DFT results

PdSeO₃ [P2₁/m, #11] / r2SCAN+rVV10 / shortest distance from Pd to its first shell of neighbours: 2.013 Å / longest distance from Pd to its first shell of neighbours: 2.018 Å